First-principles data

| Crystal | Space group | Method | Result |
|---|---|---|---|
| RuRh2Pt | C2/m | DFT (r2SCAN) | DOS at E<sub>F</sub> with SOC 1.03 per eV per atom; cohesive energy with SOC 5.45 eV/atom |
| TlAgBaF6 | P312 | DFT (r2SCAN) | electron effective mass in the ab plane 0.73 m_e; electron effective mass along the c axis 0.85 m_e |
| AlAu<sub>2</sub>LaSn | #129 | DFT (r2SCAN) | E<sub>form</sub> -0.8 eV/atom |
| PbSbO2Cl | Cmcm | DFT (r2SCAN) | pressure coefficient of the band gap dE_g/dP -28.6 meV/GPa; calculated hydrostatic deformation potential of the gap (dE_g/dlnV) 1.46 eV; calculated direct-gap volume deformation potential a<sub>V</sub> 1.46 eV; bulk modulus 51.3 GPa |
| GeSi<sub>2</sub>Sn | #122 | DFT (r2SCAN) | shear modulus μ 51.5 GPa; modulus of elasticity in tension 125 GPa; Poisson's ratio (μ) 0.21; density 4.26 g/cc; bulk modulus 72.7 GPa; universal elastic anisotropy index 0.31 |
| Cu<sub>3</sub>O<sub>16</sub>P<sub>4</sub>Pb<sub>3</sub> | #15 | r2SCAN+U | energy above the ground-state hull 0.0 meV/atom; density 5.61 g/cc; E<sub>form</sub> (SOC) -1.933 eV/atom |
| TiAl3-type Pt<sub>3</sub>V | - | DFT (r2SCAN) | mean atoms-in-molecules (AIM) basin volume for V 9.1 Å³; mean atoms-in-molecules (AIM) basin volume for Pt 16.6 Å³ |
| CaGaLaPd | #38 | DFT (r2SCAN) | 4s-projected electron count per Ga site in the occupied bands 1.4; Ga 4s-band center vs. E<sub>F</sub> (occupied states) -6.10 eV; 4p-projected electron count per Ga site in the occupied bands 2.6; Ga 4p-band center vs. E<sub>F</sub> (occupied states) -1.65 eV |
| Al<sub>2</sub>BaIr | #160 | DFT (r2SCAN) | density of states at the Fermi level 0.42 per eV per atom |
| Fe<sub>4</sub>GaV | #65 | DFT (r2SCAN) | magnetic moment per atom 1.4 μ_B/atom |
| DyRhGe2 | Immm, no. 71 | DFT (r2SCAN) | unscreened free-carrier plasma energy ħω_p 3.28 eV; minimum unscreened ħω_p over polarizations 1.94 eV; lowest plasmon energy ħω_pl 17.06 eV; opaque-surface solar absorptance α<sub>sol</sub> 49 %; visible transmittance T<sub>vis</sub> at a film thickness of 10 nm 27 %; energy width ΔE of the hyperbolic window 0.00 eV |
| Ag<sub>2</sub>FeGaO<sub>4</sub> | #164 | r2SCAN+U shifted to the HSE06 gap | refractive index extrapolated to infinite wavelength 2.36; optical permittivity ε<sub>opt</sub> 5.59; 589 nm refractive index 2.51; long-wavelength birefringence 0.102; birefringence value (Δn) at λ = 589 nm 0.142; direct optical absorption onset E<sub>onset</sub> at 1 μm⁻¹ 2.83 eV |